{"formula": "C3GeSi6Sn2", "sg": "Cm, No. 8", "xc": "rSCAN", "computed bandgap [eV]": 0.00}
{"formula": "As3Ga6PSb2", "sg": "Pmm2, No. 25", "case": "Va_{Ga}⁰ (site 3 of 6), calculated in a cell of 24 atoms", "xc": "GGA-PBE", "mean radial displacement of the defect's first coordination shell (positive outward) [Å]": -0.141, "largest host-atom relaxation distance [Å]": 0.172}
{"formula": "AuCuSn2", "sg": "P-6m2, No. 187", "case": "Pb_{Sn} (next to 6 Au), 1 out of 16", "xc": "PBE+D3(BJ)", "remark": "doubtful: it includes the strain energy of another functional's geometry", "substitution energy [eV]": 0.38}
{"formula": "tetragonal iron(II) telluride", "xc": "DFT-LDA", "magnetic moment [μ_B/atom]": 0.97}